Computed values

Experimentally, AgGaSe4Si (orthorhombic) has a density of 5.003 g/cm³ (180 K, calculated from X-ray cell).
Q: What does DFT (r2SCAN) give for AgGaSe<sub>4</sub>Si [I-4]?
A: The mass per unit volume is 4.95 g/cm3 and the cohesive energy per atom is 3.42 eV atom⁻¹.

Task: estimate the hybrid DFT (HSE06) result for AlBF<sub>7</sub>Li [R3].
Answer: calculated bandgap 9.11 eV

Q: What does DFT (r2SCAN) give for Ca<sub>5</sub>Pb<sub>3</sub> [P6<sub>3</sub>/mcm]?
A: The width of the hyperbolic energy window is 0.00 eV, the CIE 1976 a,b chroma is 4, the L* value is 73, the color coordinate a* is -2, the CIELAB b* is -3 and the minimum plasma energy over polarizations is 1.26 eV.

Task: estimate the DFT (r2SCAN) result for Cd<sub>5</sub>HgLi<sub>2</sub>Mg<sub>2</sub> [P2<sub>1</sub>/m].
Answer: magnetic moment 0.00 μB per atom

Task: estimate the DFT (r2SCAN) result for CsS<sub>2</sub>Y [R-3m].
Answer: average volume per atom 29.2 Å³ per atom

Q: What does DFT (r2SCAN) give for AcSi3 [P63/mmc]?
A: The magnetic moment is 0.00 μB per atom.

Task: estimate the r2SCAN+rVV10 result for Ag<sub>3</sub>RbS<sub>2</sub> [P-3m1].
Answer: mass per unit volume 4.88 g/cm3, decomposition energy (negative if stable) 31 meV per atom and cohesive energy per atom 3.21 eV atom⁻¹

Q: What does DFT-PBE give for Ga<sub>2</sub>Na [P4/nmm]?
A: The formation energy is -0.11 eV atom⁻¹.